Computed values

r2SCAN+SOC gives a (010) slab of orthorhombic Y4LaP5 [Immm] (11.4 Å slab) an average DOS within approximately ±0.2 eV of the Fermi level of 0.024 states/eV per atom.
MEAM (force field) gives the (001) surface of Rh [Fm-3m] (9.4 Å film) a surface energy γ of 2.9 J m-2.
r2SCAN gives a (111) slab of Ni (6.0 Å slab) (remark: doubtful: the cells may be in different spin or electronic states, so their differences needn't come from the stated change) a work function of 4.8 eV. In the lab, it shows a work function of 5.3 eV ((111) face).
HISS predicts that a (010) slab of monoclinic Sn2Pt [P21/c] (13.1 Å slab) has a work function of 4.3 eV.
r2SCAN+rVV10 predicts that Pb at the Sc position in rhombohedral GaSc2Y2N5 [R-3m] (substitution level 1/6) has a calculated largest energy gap near the Fermi level of 0.612 eV and a calculated HOMO-LUMO energy gap ΔEHL of 0.000 eV.
r2SCAN predicts that a neutral vacant S site in tetragonal NiPd3S4 [P42/m] (32-atom supercell, elemental reference states) has an E_form of 3.2 eV.
WC predicts that orthorhombic Al3Ga3Y2 [Pmmm] has an average DOS within approximately ±0.4 eV of the Fermi level of 0.353 states/eV per atom.
HSE06 predicts that the (11-20) surface of Mg2NiO3 [P-3m1] (6.0 Å film) has a calculated bandgap energy of 2.7 eV.
PBEsol gives the (10-11) surface of ZrTa2Ir2Ga2 [R-3m] (7.4 Å film) an average DOS within approximately ±0.2 eV of the Fermi level of 0.726 states/eV per atom.
r2SCAN predicts that tetragonal HfSc2P2 [P4/mbm] has an average DOS within approximately ±0.2 eV of the Fermi level of 0.738 states/eV per atom.
r2SCAN+SOC predicts that a (100) slab of tetragonal Ti2HfScSb2 [I4mm] (9.9 Å slab) (remark: doubtful: it includes the strain energy of another functional's geometry) has a surface energy γ of 1.6 J m-2.
r2SCAN+SOC predicts that monoclinic Mo9WGe6 [C2] has an average DOS within approximately ±0.4 eV of the Fermi level of 0.639 states/eV per atom.
r2SCAN gives a 2D sheet of CrCl3 an IP of 7.4 eV.
r2SCAN predicts that ZrV2WN2 [Pmma] has an a-axis lattice constant of 4.364 angstrom, a b-axis length of 4.366 angstrom, a lattice parameter c of 7.454 angstrom, a volumetric mass density of 9.469 g/cm3, an average nearest-neighbor distance of 2.119 angstrom and an average distance between N and its 6 nearest neighbours of 2.200 angstrom.
HSE06 predicts that a (001) slab of cubic Ru12W [Im-3] (10.7 Å slab) has an average DOS within approximately ±0.2 eV of the Fermi level of 0.851 states/eV per atom.
r2SCAN predicts that a (0001) slab of hexagonal Ni3Co3V [P63/m] (10.0 Å slab) (remark: doubtful) has a work function of 4.9 eV.
LDA gives a neutral vacant Pb site (next to 2 S and 2 Se) in monoclinic Cd3PbS3Se [Cm] (cell size N_atoms = 32) (remark: doubtful) a net spin magnetization integrated over the cell of 0.170 Bohr magnetons and a highest spin magnetic moment among all atomic sites of 0.027 Bohr magnetons.
LDA predicts that a neutral Hf antisite on the Ir site in rhombohedral Al3IrHf2 [R-3m] (24-atom supercell, elemental reference states) has an E_form of 2.9 eV.
PET-OMAD-S (machine-learned potential) predicts that Na3LuCl6 [R-3] has a bulk modulus of 25 GPa.
Stillinger-Weber (force field) predicts that CdZnSe2 [R3m] has a volume of 25 A^3/atom.
r2SCAN gives a (010) slab of monoclinic BiGa2In6 [C2/m] (4.7 Å slab) a calculated bandgap energy of 0.0 eV.
r2SCAN+rVV10 predicts that a (100) slab of tetragonal ZnPd6Si [I4/mmm] (6.1 Å slab) (remark: doubtful) has an average DOS within approximately ±0.2 eV of the Fermi level of 0.733 states/eV per atom.
PBEsol gives monoclinic AlSc2N3 [P21/m] a volume of 10 A^3/atom.
r2SCAN predicts that monoclinic GaNaTe2 [C2/m] has an a-axis lattice constant of 7.107 angstrom, a b-axis length of 4.104 angstrom, a lattice parameter c of 7.931 angstrom, a volumetric mass density of 5.234 g/cm3, an average nearest-neighbor distance of 2.944 angstrom and an average distance between Na and its 6 nearest neighbours of 3.234 angstrom.